{"formula": "WMo₂Ru₃(11-20)", "sg": "P-6m2", "case": "film 5.5 angstroms in thickness", "xc": "LDA", "remark": "doubtful: it includes the strain energy of another functional's geometry", "surface energy [J/m²]": 3.4}
{"formula": "In₃Al₂PAs₄(100)", "sg": "Imm2", "case": "film 4.1 angstroms in thickness", "xc": "HSE", "surface energy [J/m²]": 0.5}
{"formula": "NaCoNi2O6", "sg": "C2/m", "case": "(100) surface, 9.3 Å film", "xc": "PBEsol+U", "remark": "doubtful: it includes the strain energy of another functional's geometry", "surface energy [J/m²]": 1.5}
{"formula": "SrCaTi₂O₆(100)", "sg": "I-42m", "case": "film 5.4 angstroms in thickness", "xc": "MACE-MPA-0 (machine-learned potential)", "surface energy [J/m²]": 0.8}
{"formula": "KPbBi", "sg": "P63mc", "case": "(11-20) surface, 9.3 Å film", "xc": "r²SCAN", "surface energy [J/m²]": 0.3}
{"formula": "Sn₂AsTe(11-20)", "sg": "R-3m", "case": "film 6.3 angstroms in thickness", "xc": "GGA-PBEsol", "surface energy [J/m²]": 0.5}
{"formula": "Ti₂In(11-20)", "sg": "P6₃/mmc", "case": "film 4.7 angstroms in thickness", "xc": "HSE", "remark": "doubtful: it includes the strain energy of another functional's geometry", "surface energy [J/m²]": 1.6}
{"formula": "Zr₄NbN₄(100)", "sg": "I4/m", "case": "film 10.6 angstroms in thickness", "xc": "r2SCAN+D3(BJ)+SOC", "remark": "doubtful: it includes the strain energy of another functional's geometry", "surface energy [J/m²]": 2.6}
{"formula": "SrCa3Zn2", "sg": "P4mm", "case": "(110) surface, 5.3 Å film", "xc": "PET-MAD-S 1.6 (machine-learned potential)", "surface energy [J/m²]": 0.6}
{"formula": "AgCuAu₂Sn₂(110)", "sg": "Cmme", "case": "film 10.6 angstroms in thickness", "xc": "r2SCAN+SOC", "remark": "doubtful: it includes the strain energy of another functional's geometry", "surface energy [J/m²]": 0.7}
{"formula": "Ni₇Zn₃(110)", "sg": "C2/m", "case": "film 10.3 angstroms in thickness", "xc": "HSE", "remark": "doubtful: it includes the strain energy of another functional's geometry", "surface energy [J/m²]": 1.6}
{"formula": "PtPd₅(010)", "sg": "C2/m", "case": "film 16.5 angstroms in thickness", "xc": "HSE", "remark": "doubtful: it includes the strain energy of another functional's geometry", "surface energy [J/m²]": 1.6}
{"formula": "HfCoGe₂(101)", "sg": "P4/nmm", "case": "film 10.4 angstroms in thickness", "xc": "r2SCAN+rVV10", "surface energy [J/m²]": 2.0}
{"formula": "ScCuGe(10-10)", "sg": "P-62m", "case": "film 16.7 angstroms in thickness", "xc": "HSE", "remark": "doubtful: it includes the strain energy of another functional's geometry", "surface energy [J/m²]": 1.8}
{"formula": "Ti₂VGe₂(101)", "sg": "P4/mbm", "case": "film 7.7 angstroms in thickness", "xc": "PET-OMat-S (machine-learned potential)", "surface energy [J/m²]": 2.0}
{"formula": "Ta₄AuSiC₂(11-20)", "sg": "P-6m2", "case": "film 4.8 angstroms in thickness", "xc": "SOGGA", "remark": "doubtful: it includes the strain energy of another functional's geometry", "surface energy [J/m²]": 2.9}